Relaxed structures from a DFT study of Nb at the Σ5 (310)[001] symmetric tilt grain boundary in fcc Rh

They can include metastable forms and reference structures, such as a clean host or a free molecule. Learned potentials proposed many of the starting structures, and made any amorphous part.

A periodic cell (NbRh151), relaxed in r2SCAN with the first 24 atoms held:
152
Lattice="7.6012 6.0093 0 -7.6012 6.0093 0 0 0 23.541" pbc="T T T"
Rh -1.9 2.79 0.584
Rh 1.9 2.79 0.584
Rh -1.9 8.799 0.584
Rh 1.9 8.799 0.584
Rh 0 0.885 0.99
Rh -3.801 6.894 0.99
Rh 0 6.894 0.99
Rh 3.801 6.894 0.99
Rh -5.701 5.105 1.767
Rh -1.9 5.105 1.767
Rh 1.9 5.105 1.767
Rh 5.701 5.105 1.767
Rh -1.9 2.1 21.774
Rh 1.9 2.1 21.774
Rh -1.9 8.109 21.774
Rh 1.9 8.109 21.774
Rh -3.8 3.89 22.551
Rh 0 3.889 22.551
Rh 3.8 3.89 22.551
Rh 0 9.899 22.551
Rh -5.701 5.795 22.957
Rh -1.9 5.795 22.957
Rh 1.9 5.794 22.957
Rh 5.701 5.795 22.957
Rh -3.801 3.296 2.265
Rh 0.001 3.296 2.261
Rh 3.801 3.296 2.266
Rh 0 9.305 2.261
Rh -1.898 1.499 2.85
Rh 1.9 7.508 2.85
Rh -5.698 7.507 2.851
Rh -1.901 7.507 2.851
Rh -3.801 5.687 3.482
Rh -0.002 5.689 3.481
Rh 3.8 5.693 3.483
Rh 0 11.698 3.48
Rh -1.898 3.883 4.107
Rh 1.901 3.882 4.107
Rh -1.902 9.891 4.108
Rh 1.898 9.891 4.107
Rh 0.005 2.087 4.679
Rh -3.801 8.091 4.686
Rh -0.005 8.096 4.68
Rh 3.8 8.096 4.679
Rh -5.701 6.302 5.264
Rh -1.901 6.302 5.264
Rh 1.895 6.304 5.256
Rh 5.704 6.303 5.255
Rh -3.802 4.49 5.885
Rh 0 4.486 5.884
Rh 3.799 4.498 5.866
Rh -0.004 10.496 5.884
Rh -1.9 2.677 6.497
Rh 1.903 2.676 6.509
Rh -1.909 8.686 6.51
Rh 1.895 8.687 6.497
Rh -0.012 0.885 7.065
Rh -3.804 6.9 7.088
Rh 0.005 6.894 7.064
Rh 3.797 6.887 7.075
Rh 5.687 5.09 7.65
Rh -5.696 5.101 7.657
Rh -1.911 5.101 7.657
Rh 1.908 5.089 7.651
Rh -3.804 3.254 8.268
Rh 0.002 3.291 8.281
Rh 3.797 3.278 8.326
Rh -0.008 9.3 8.282
Rh -5.683 7.489 8.937
Rh -1.927 7.489 8.938
Rh 1.89 7.474 8.909
Rh 5.702 7.473 8.909
Rh -3.804 5.69 9.509
Rh -0.011 5.707 9.465
Rh 3.797 5.682 9.508
Rh 0.004 11.716 9.466
Rh -1.908 3.865 9.976
Rh 1.892 3.886 9.994
Rh -1.9 9.896 9.994
Rh 1.901 9.875 9.977
Rh 0.006 2.102 10.779
Rh -0.01 8.111 10.779
Rh 3.8 8.101 10.783
Nb -3.803 8.014 10.965
Rh -5.745 6.16 11.187
Rh -1.862 6.158 11.185
Rh 1.882 6.203 11.186
Rh 5.713 6.202 11.185
Rh -1.9 3.245 12.349
Rh 1.895 9.252 12.35
Rh 1.86 3.26 12.365
Rh -1.867 9.27 12.365
Rh 3.795 5.134 12.757
Rh -3.807 5.152 12.762
Rh -0.016 5.159 12.809
Rh 0.004 11.169 12.806
Rh -5.702 6.94 13.535
Rh -1.908 6.94 13.533
Rh 1.895 6.932 13.536
Rh 5.697 6.933 13.534
Rh -3.804 8.736 14.01
Rh 3.798 8.737 14.036
Rh -0.013 2.731 14.055
Rh 0.007 8.739 14.055
Rh -5.699 4.527 14.628
Rh -1.911 4.527 14.629
Rh 1.903 4.527 14.639
Rh 5.692 4.528 14.638
Rh -0.002 0.332 15.259
Rh -3.803 6.345 15.255
Rh -0.004 6.34 15.259
Rh 3.798 6.336 15.253
Rh -1.904 2.132 15.885
Rh 1.904 2.137 15.883
Rh -1.906 8.147 15.882
Rh 1.902 8.143 15.885
Rh -3.802 3.927 16.458
Rh -0.001 3.929 16.462
Rh 3.799 3.931 16.465
Rh -0.002 9.937 16.462
Rh -5.703 5.719 17.034
Rh -1.905 5.719 17.035
Rh 1.898 5.719 17.041
Rh 5.699 5.719 17.042
Rh -0.001 1.517 17.659
Rh -3.803 7.527 17.658
Rh -0.004 7.526 17.659
Rh 3.798 7.525 17.658
Rh -1.901 3.323 18.281
Rh 1.898 3.323 18.281
Rh -1.901 9.333 18.282
Rh 1.899 9.332 18.282
Rh -3.803 5.112 18.857
Rh -0.003 5.113 18.859
Rh 3.798 5.115 18.861
Rh -0.002 11.123 18.859
Rh -5.704 6.906 19.431
Rh -1.904 6.906 19.431
Rh 1.895 6.907 19.433
Rh 5.699 6.907 19.433
Rh -0.002 2.701 20.063
Rh -3.802 8.71 20.061
Rh -0.002 8.71 20.064
Rh 3.799 8.709 20.061
Rh -5.701 4.513 20.689
Rh -1.901 4.513 20.689
Rh 1.9 4.513 20.69
Rh 5.701 4.513 20.69
Rh 0 0.299 21.276
Rh -3.801 6.308 21.274
Rh -0.001 6.309 21.277
Rh 3.8 6.307 21.273

A periodic cell (NbRh151), relaxed in r2SCAN with the first 24 atoms held:
152
Lattice="7.6012 6.0093 0 -7.6012 6.0093 0 0 0 23.541" pbc="T T T"
Rh -1.9 2.79 0.584
Rh 1.9 2.79 0.584
Rh -1.9 8.799 0.584
Rh 1.9 8.799 0.584
Rh 0 0.885 0.99
Rh -3.801 6.894 0.99
Rh 0 6.894 0.99
Rh 3.801 6.894 0.99
Rh -5.701 5.105 1.767
Rh -1.9 5.105 1.767
Rh 1.9 5.105 1.767
Rh 5.701 5.105 1.767
Rh -1.9 2.1 21.774
Rh 1.9 2.1 21.774
Rh -1.9 8.109 21.774
Rh 1.9 8.109 21.774
Rh -3.8 3.89 22.551
Rh 0 3.889 22.551
Rh 3.8 3.89 22.551
Rh 0 9.899 22.551
Rh -5.701 5.795 22.957
Rh -1.9 5.795 22.957
Rh 1.9 5.794 22.957
Rh 5.701 5.795 22.957
Rh -3.801 3.298 2.264
Rh 0.001 3.303 2.26
Rh 3.801 3.296 2.269
Rh -0.001 9.312 2.26
Rh -1.894 1.504 2.854
Rh 1.901 1.502 2.856
Rh -1.897 7.512 2.856
Rh 1.894 7.513 2.854
Rh -3.802 5.696 3.485
Rh 0.001 5.691 3.486
Rh 3.8 5.713 3.458
Rh -0.002 11.7 3.485
Rh -1.901 3.891 4.108
Rh 1.901 3.892 4.112
Rh -1.903 9.901 4.112
Rh 1.9 9.901 4.107
Rh -0.014 2.093 4.667
Rh -3.8 8.106 4.691
Rh 0.015 8.102 4.667
Rh 3.801 8.099 4.686
Rh -5.7 6.314 5.264
Rh -1.904 6.314 5.264
Rh 1.901 6.31 5.264
Rh 5.699 6.31 5.264
Rh -3.802 4.479 5.876
Rh -0.001 4.508 5.888
Rh 3.799 4.494 5.888
Rh -0.002 10.518 5.888
Rh -1.898 2.689 6.507
Rh 1.901 2.696 6.506
Rh -1.905 8.706 6.508
Rh 1.893 8.699 6.507
Rh 0.017 0.918 7.081
Rh -3.805 6.915 7.09
Rh -0.024 6.927 7.081
Rh 3.797 6.906 7.085
Rh -5.706 5.117 7.66
Rh -1.9 5.118 7.66
Rh 1.91 5.112 7.661
Rh 5.687 5.112 7.661
Rh -3.803 3.311 8.289
Rh 0.002 3.313 8.286
Rh -0.006 9.323 8.286
Nb 3.797 3.304 8.378
Rh 1.897 1.503 8.924
Rh -1.904 7.512 8.923
Rh 1.898 7.508 8.92
Rh 5.697 7.508 8.92
Rh -3.803 5.713 9.51
Rh 0.017 5.707 9.511
Rh 3.798 5.725 9.502
Rh -0.023 11.715 9.512
Rh -1.897 3.907 9.998
Rh 1.856 3.917 10.031
Rh -1.862 9.925 10.031
Rh 1.892 9.916 9.998
Rh -0.007 2.107 10.791
Rh -3.802 8.108 10.8
Rh 0.004 8.115 10.79
Rh 3.799 8.189 10.825
Rh -5.715 6.209 11.193
Rh -1.892 6.209 11.193
Rh 1.907 6.242 11.196
Rh 5.689 6.242 11.196
Rh -1.896 3.228 12.361
Rh 1.898 3.208 12.375
Rh -1.904 9.216 12.376
Rh 1.889 9.237 12.361
Rh -3.807 5.12 12.761
Rh 0.005 5.118 12.765
Rh 3.794 5.116 12.766
Rh -0.018 11.127 12.764
Rh -5.707 6.905 13.543
Rh -1.904 6.905 13.543
Rh 1.899 6.914 13.546
Rh 5.692 6.915 13.546
Rh -0.006 2.705 14.047
Rh -0.002 8.714 14.047
Rh 3.797 8.718 14.04
Rh -3.805 8.715 14.051
Rh -1.902 4.503 14.63
Rh 1.898 4.504 14.63
Rh 5.694 4.504 14.63
Rh 1.893 10.512 14.629
Rh -0.005 0.309 15.258
Rh -3.804 6.315 15.257
Rh -0.001 6.317 15.258
Rh 3.798 6.319 15.26
Rh -1.903 2.114 15.887
Rh 1.899 2.112 15.886
Rh -1.901 8.122 15.886
Rh 1.9 8.124 15.887
Rh -3.803 3.909 16.46
Rh -0.002 3.909 16.462
Rh 3.798 3.91 16.464
Rh -0.003 9.918 16.462
Rh -5.705 5.7 17.038
Rh -1.903 5.7 17.038
Rh 1.897 5.7 17.039
Rh 5.698 5.7 17.039
Rh -0.003 1.5 17.66
Rh -3.803 7.509 17.659
Rh -0.002 7.51 17.66
Rh 3.799 7.51 17.661
Rh -1.902 3.31 18.282
Rh 1.899 3.31 18.282
Rh -1.901 9.319 18.282
Rh 1.899 9.32 18.282
Rh -3.803 5.101 18.858
Rh -0.003 5.101 18.859
Rh 3.798 5.101 18.859
Rh -0.003 11.11 18.858
Rh -5.705 6.897 19.433
Rh -1.904 6.896 19.433
Rh 1.897 6.896 19.433
Rh 5.697 6.897 19.433
Rh -0.002 2.692 20.061
Rh -3.803 8.702 20.061
Rh -0.002 8.702 20.061
Rh 3.799 8.702 20.061
Rh -5.701 4.507 20.69
Rh -1.901 4.507 20.69
Rh 1.9 4.507 20.69
Rh 5.701 4.508 20.69
Rh -0.001 0.294 21.275
Rh -3.801 6.304 21.275
Rh -0.001 6.304 21.276
Rh 3.8 6.304 21.276

A periodic cell (NbRh151), relaxed in r2SCAN with the first 24 atoms held:
152
Lattice="7.6012 6.0093 0 -7.6012 6.0093 0 0 0 23.541" pbc="T T T"
Rh -1.9 2.79 0.584
Rh 1.9 2.79 0.584
Rh -1.9 8.799 0.584
Rh 1.9 8.799 0.584
Rh 0 0.885 0.99
Rh -3.801 6.894 0.99
Rh 0 6.894 0.99
Rh 3.801 6.894 0.99
Rh -5.701 5.105 1.767
Rh -1.9 5.105 1.767
Rh 1.9 5.105 1.767
Rh 5.701 5.105 1.767
Rh -1.9 2.1 21.774
Rh 1.9 2.1 21.774
Rh -1.9 8.109 21.774
Rh 1.9 8.109 21.774
Rh -3.8 3.89 22.551
Rh 0 3.889 22.551
Rh 3.8 3.89 22.551
Rh 0 9.899 22.551
Rh -5.701 5.795 22.957
Rh -1.9 5.795 22.957
Rh 1.9 5.794 22.957
Rh 5.701 5.795 22.957
Rh -3.801 3.3 2.268
Rh 0 3.299 2.265
Rh 3.8 3.298 2.267
Rh 0.001 9.308 2.265
Rh -1.9 1.503 2.852
Rh 1.9 1.504 2.851
Rh -1.898 7.514 2.852
Rh 1.902 7.512 2.852
Rh -3.802 5.698 3.479
Rh 0.002 5.7 3.478
Rh 3.8 5.696 3.485
Rh -0.005 11.71 3.478
Rh -1.897 3.895 4.108
Rh 1.899 3.893 4.112
Rh -1.901 9.903 4.112
Rh 1.895 9.904 4.109
Rh -0.004 2.094 4.688
Rh -3.8 8.105 4.685
Rh 0.003 8.104 4.689
Rh 3.8 8.12 4.661
Rh -5.705 6.315 5.258
Rh -1.899 6.314 5.257
Rh 1.906 6.317 5.269
Rh 5.693 6.317 5.269
Rh -3.803 4.502 5.884
Rh -0.013 4.504 5.87
Rh 3.799 4.506 5.891
Rh 0.01 10.514 5.87
Rh -1.909 2.692 6.503
Rh 1.901 2.696 6.503
Rh -1.907 8.705 6.503
Rh 1.904 8.701 6.504
Rh -0.004 0.909 7.083
Rh -3.804 6.89 7.07
Rh -0.004 6.919 7.084
Rh 3.797 6.901 7.117
Rh -5.708 5.111 7.656
Rh -1.9 5.112 7.655
Rh 1.905 5.121 7.662
Rh 5.689 5.12 7.663
Rh -3.804 3.31 8.294
Rh 0.01 3.329 8.275
Rh 3.797 3.312 8.29
Rh -0.018 9.339 8.275
Rh 1.899 1.503 8.911
Rh -1.908 7.513 8.912
Rh 1.908 7.502 8.92
Rh 5.685 7.502 8.919
Rh -3.804 5.716 9.501
Rh -0.004 5.718 9.497
Rh -0.003 11.728 9.497
Nb 3.797 5.72 9.637
Rh -1.894 3.912 10.004
Rh 1.881 3.913 10.008
Rh -1.89 9.925 10.009
Rh 1.887 9.921 10.004
Rh -0.011 2.11 10.774
Rh -3.803 8.144 10.772
Rh 0.007 8.121 10.774
Rh 3.797 8.167 10.801
Rh -5.707 6.227 11.187
Rh -1.901 6.227 11.187
Rh 1.834 6.252 11.211
Rh 5.759 6.252 11.211
Rh -1.89 3.209 12.361
Rh 1.893 3.212 12.36
Rh -1.899 9.22 12.361
Rh 1.885 9.218 12.361
Rh 3.795 5.117 12.729
Rh -3.807 5.114 12.753
Rh -0.017 5.096 12.783
Rh 0.005 11.104 12.781
Rh -5.705 6.904 13.541
Rh -1.907 6.903 13.542
Rh 1.903 6.904 13.566
Rh 5.689 6.903 13.566
Rh -0.001 2.696 14.049
Rh -3.804 8.712 14.038
Rh -0.006 8.704 14.049
Rh 3.797 8.711 14.038
Rh -1.908 4.496 14.63
Rh 1.9 4.497 14.626
Rh -1.909 10.506 14.626
Rh 1.899 10.506 14.63
Rh -0.001 0.302 15.26
Rh -3.804 6.312 15.256
Rh -0.004 6.311 15.261
Rh 3.798 6.315 15.266
Rh -1.901 2.112 15.893
Rh 1.901 2.108 15.885
Rh -1.903 8.117 15.885
Rh 1.9 8.122 15.893
Rh -3.803 3.906 16.462
Rh -0.002 3.904 16.462
Rh 3.799 3.905 16.46
Rh -0.002 9.914 16.462
Rh -5.704 5.696 17.039
Rh -1.904 5.696 17.038
Rh 1.896 5.696 17.039
Rh 5.699 5.696 17.038
Rh -0.001 1.497 17.661
Rh -3.803 7.506 17.659
Rh -0.003 7.506 17.661
Rh 3.799 7.507 17.664
Rh -1.901 3.308 18.283
Rh 1.899 3.307 18.281
Rh -1.901 9.316 18.281
Rh 1.898 9.317 18.283
Rh -3.803 5.099 18.86
Rh -0.003 5.099 18.859
Rh 3.798 5.098 18.857
Rh -0.002 11.108 18.859
Rh -5.704 6.894 19.434
Rh -1.904 6.895 19.433
Rh 1.897 6.894 19.434
Rh 5.698 6.894 19.434
Rh -0.001 2.691 20.062
Rh -3.803 8.7 20.061
Rh -0.002 8.7 20.062
Rh 3.799 8.699 20.061
Rh -5.701 4.506 20.691
Rh -1.901 4.506 20.691
Rh 1.9 4.506 20.689
Rh 5.7 4.506 20.69
Rh 0 0.293 21.275
Rh -3.801 6.302 21.276
Rh -0.001 6.303 21.276
Rh 3.8 6.302 21.275

A periodic cell (NbRh151), relaxed in r2SCAN with the first 24 atoms held:
152
Lattice="7.6012 6.0093 0 -7.6012 6.0093 0 0 0 23.541" pbc="T T T"
Rh -1.9 2.79 0.584
Rh 1.9 2.79 0.584
Rh -1.9 8.799 0.584
Rh 1.9 8.799 0.584
Rh 0 0.885 0.99
Rh -3.801 6.894 0.99
Rh 0 6.894 0.99
Rh 3.801 6.894 0.99
Rh -5.701 5.105 1.767
Rh -1.9 5.105 1.767
Rh 1.9 5.105 1.767
Rh 5.701 5.105 1.767
Rh -1.9 2.1 21.774
Rh 1.9 2.1 21.774
Rh -1.9 8.109 21.774
Rh 1.9 8.109 21.774
Rh -3.8 3.89 22.551
Rh 0 3.889 22.551
Rh 3.8 3.89 22.551
Rh 0 9.899 22.551
Rh -5.701 5.795 22.957
Rh -1.9 5.795 22.957
Rh 1.9 5.794 22.957
Rh 5.701 5.795 22.957
Rh -3.801 3.295 2.266
Rh 0 3.296 2.266
Rh 3.8 3.296 2.264
Rh 0 9.305 2.264
Rh -5.698 7.509 2.849
Rh 1.9 7.508 2.849
Rh -1.899 1.501 2.852
Rh -1.899 7.507 2.852
Rh -3.803 5.69 3.484
Rh 0.001 5.691 3.484
Rh 3.799 5.69 3.48
Rh 0 11.7 3.48
Rh -1.901 3.887 4.113
Rh 1.902 3.88 4.11
Rh -1.901 9.906 4.092
Rh 1.897 9.888 4.11
Rh 0 2.088 4.684
Rh -3.801 8.095 4.686
Rh 0 8.094 4.686
Rh 3.801 8.098 4.683
Rh -5.719 6.299 5.242
Rh 1.918 6.299 5.243
Rh -1.902 6.305 5.263
Rh 5.7 6.301 5.261
Rh -3.802 4.493 5.885
Rh -0.003 4.494 5.885
Rh 3.798 4.488 5.887
Rh -0.002 10.497 5.886
Rh -1.903 2.66 6.496
Rh 1.9 2.685 6.508
Rh -1.902 8.681 6.496
Rh 1.895 8.694 6.508
Rh 0.003 0.885 7.083
Rh -3.801 6.899 7.089
Rh -0.007 6.899 7.09
Rh 3.79 6.894 7.084
Rh -5.689 5.116 7.653
Rh -1.904 5.107 7.664
Rh 1.882 5.116 7.652
Rh 5.698 5.094 7.658
Rh -3.814 3.294 8.284
Rh 0.007 3.293 8.285
Rh 3.812 3.292 8.296
Rh -0.016 9.302 8.295
Rh -5.698 7.486 8.921
Rh 1.889 7.485 8.921
Rh 5.697 7.492 8.913
Nb -1.903 7.49 8.953
Rh -3.801 5.69 9.508
Rh -0.006 5.689 9.509
Rh 3.803 5.699 9.499
Rh -0.007 11.71 9.5
Rh -1.904 3.88 9.988
Rh 1.93 3.873 10.005
Rh -1.902 9.924 10.007
Rh 1.866 9.883 10.005
Rh 0.009 2.114 10.783
Rh -3.804 8.073 10.807
Rh 0 8.073 10.806
Rh 3.788 8.123 10.784
Rh -5.72 6.194 11.189
Rh -1.904 6.156 11.215
Rh 1.914 6.192 11.188
Rh 5.697 6.247 11.202
Rh -1.904 3.234 12.353
Rh 1.879 3.253 12.367
Rh -1.904 9.24 12.356
Rh 1.913 9.262 12.367
Rh -3.814 5.14 12.782
Rh 0.001 5.141 12.783
Rh 3.801 5.137 12.771
Rh -0.015 11.146 12.77
Rh -5.709 6.932 13.533
Rh -1.905 6.931 13.548
Rh 1.899 6.933 13.534
Rh 5.697 6.933 13.549
Rh -0.009 2.728 14.049
Rh -3.809 8.734 14.035
Rh 0.001 8.735 14.036
Rh 3.802 8.737 14.049
Rh -5.708 4.525 14.637
Rh -1.904 4.521 14.631
Rh 1.898 4.525 14.637
Rh 5.697 4.516 14.629
Rh -0.004 0.326 15.258
Rh -3.805 6.336 15.256
Rh -0.002 6.336 15.256
Rh 3.798 6.335 15.258
Rh -1.901 2.13 15.89
Rh 1.899 2.129 15.884
Rh -1.902 8.142 15.888
Rh 1.899 8.138 15.884
Rh -3.803 3.924 16.463
Rh -0.002 3.924 16.464
Rh 3.798 3.923 16.46
Rh -0.001 9.932 16.461
Rh -5.704 5.715 17.039
Rh -1.904 5.715 17.038
Rh 1.897 5.715 17.039
Rh 5.698 5.712 17.037
Rh -0.002 1.512 17.66
Rh -3.803 7.522 17.659
Rh -0.002 7.522 17.659
Rh 3.798 7.521 17.66
Rh -1.902 3.32 18.284
Rh 1.899 3.32 18.281
Rh -1.902 9.329 18.281
Rh 1.899 9.33 18.282
Rh -3.803 5.11 18.859
Rh -0.004 5.11 18.859
Rh 3.798 5.11 18.858
Rh -0.003 11.119 18.858
Rh -5.704 6.904 19.433
Rh -1.904 6.904 19.433
Rh 1.896 6.904 19.433
Rh 5.697 6.904 19.432
Rh -0.001 2.699 20.062
Rh -3.803 8.708 20.062
Rh -0.002 8.708 20.062
Rh 3.799 8.708 20.062
Rh -5.701 4.511 20.69
Rh -1.901 4.512 20.69
Rh 1.9 4.512 20.689
Rh 5.701 4.511 20.69
Rh -0.001 0.298 21.275
Rh -3.801 6.307 21.276
Rh -0.001 6.307 21.276
Rh 3.8 6.307 21.275

A periodic cell (NbRh151), relaxed in r2SCAN with the first 24 atoms held:
152
Lattice="7.6012 6.0093 0 -7.6012 6.0093 0 0 0 23.541" pbc="T T T"
Rh -1.9 2.79 0.584
Rh 1.9 2.79 0.584
Rh -1.9 8.799 0.584
Rh 1.9 8.799 0.584
Rh 0 0.885 0.99
Rh -3.801 6.894 0.99
Rh 0 6.894 0.99
Rh 3.801 6.894 0.99
Rh -5.701 5.105 1.767
Rh -1.9 5.105 1.767
Rh 1.9 5.105 1.767
Rh 5.701 5.105 1.767
Rh -1.9 2.1 21.774
Rh 1.9 2.1 21.774
Rh -1.9 8.109 21.774
Rh 1.9 8.109 21.774
Rh -3.8 3.89 22.551
Rh 0 3.889 22.551
Rh 3.8 3.89 22.551
Rh 0 9.899 22.551
Rh -5.701 5.795 22.957
Rh -1.9 5.795 22.957
Rh 1.9 5.794 22.957
Rh 5.701 5.795 22.957
Rh -3.8 3.302 2.263
Rh -0.001 3.302 2.263
Rh 3.801 3.3 2.265
Rh 0 9.31 2.266
Rh -1.899 1.508 2.861
Rh 1.901 1.505 2.851
Rh -1.899 7.513 2.854
Rh 1.902 7.513 2.851
Rh -3.802 5.702 3.479
Rh 0 5.702 3.48
Rh 3.802 5.699 3.481
Rh -0.002 11.709 3.481
Rh -1.901 3.902 4.106
Rh 1.902 3.898 4.105
Rh -1.901 9.901 4.112
Rh 1.898 9.907 4.105
Rh 0.002 2.104 4.683
Rh -3.803 8.11 4.688
Rh 0.003 8.111 4.689
Rh 3.799 8.112 4.683
Rh 5.7 6.328 5.247
Rh -5.705 6.314 5.264
Rh -1.901 6.325 5.265
Rh 1.902 6.314 5.264
Rh -3.804 4.516 5.883
Rh 0.001 4.516 5.882
Rh 3.799 4.508 5.89
Rh -0.002 10.516 5.89
Rh -1.903 2.707 6.501
Rh 1.877 2.697 6.477
Rh -1.903 8.714 6.515
Rh 1.92 8.706 6.478
Rh -0.003 0.911 7.081
Rh -3.804 6.926 7.085
Rh -0.004 6.926 7.085
Rh 3.796 6.92 7.082
Rh -5.71 5.128 7.662
Rh -1.903 5.109 7.651
Rh 1.904 5.128 7.663
Rh 5.698 5.12 7.657
Rh -3.815 3.321 8.285
Rh 0.009 3.322 8.284
Rh 3.819 3.325 8.315
Rh -0.025 9.335 8.316
Rh -1.905 1.517 8.903
Rh 1.926 1.529 8.908
Rh -1.904 7.514 8.917
Rh 1.867 7.538 8.908
Rh -3.814 5.718 9.504
Rh 0.006 5.717 9.506
Rh 3.812 5.743 9.504
Rh -0.017 11.753 9.503
Rh -1.903 3.914 9.998
Rh 1.915 3.922 10.008
Rh 1.879 9.931 10.008
Nb -1.901 9.96 10.089
Rh 0.019 2.153 10.763
Rh -3.795 8.113 10.793
Rh -0.01 8.112 10.791
Rh 3.778 8.163 10.763
Rh -5.724 6.227 11.191
Rh -1.904 6.223 11.187
Rh 1.918 6.227 11.192
Rh 5.697 6.317 11.195
Rh -1.904 3.206 12.354
Rh 1.894 3.204 12.358
Rh -1.905 9.2 12.402
Rh 1.899 9.213 12.357
Rh 3.806 5.102 12.745
Rh -0.021 11.111 12.743
Rh -3.809 5.105 12.755
Rh -0.005 5.106 12.754
Rh -5.709 6.896 13.542
Rh 1.898 6.896 13.543
Rh -1.906 6.874 13.551
Rh 5.695 6.9 13.567
Rh -0.005 2.697 14.044
Rh 3.797 8.706 14.043
Rh -3.816 8.696 14.05
Rh 0.007 8.697 14.05
Rh -1.905 4.481 14.633
Rh 1.9 4.493 14.622
Rh -1.905 10.507 14.639
Rh 1.891 10.502 14.622
Rh -0.003 0.297 15.258
Rh -3.806 6.304 15.257
Rh -0.001 6.303 15.256
Rh 3.796 6.306 15.258
Rh -1.902 2.107 15.893
Rh 1.895 2.101 15.887
Rh -1.902 8.112 15.883
Rh 1.902 8.11 15.888
Rh -3.805 3.899 16.461
Rh 0 3.9 16.461
Rh 3.797 3.899 16.461
Rh -0.001 9.908 16.461
Rh -5.705 5.689 17.038
Rh -1.904 5.692 17.037
Rh 1.897 5.689 17.038
Rh 5.697 5.693 17.042
Rh -0.002 1.492 17.662
Rh -3.804 7.501 17.658
Rh -0.002 7.502 17.658
Rh 3.798 7.501 17.662
Rh -1.902 3.304 18.283
Rh 1.899 3.303 18.283
Rh -1.902 9.312 18.28
Rh 1.899 9.313 18.283
Rh -3.803 5.095 18.858
Rh -0.003 5.095 18.858
Rh 3.798 5.095 18.86
Rh -0.003 11.104 18.859
Rh -5.704 6.891 19.433
Rh -1.904 6.891 19.432
Rh 1.896 6.891 19.433
Rh 5.697 6.891 19.434
Rh -0.002 2.688 20.061
Rh -3.802 8.697 20.061
Rh -0.002 8.697 20.061
Rh 3.799 8.698 20.061
Rh -1.9 4.505 20.69
Rh 1.9 4.505 20.69
Rh -1.901 10.514 20.69
Rh 1.9 10.514 20.69
Rh 0 0.292 21.275
Rh -3.801 6.301 21.275
Rh -0.001 6.302 21.276
Rh 3.8 6.301 21.275
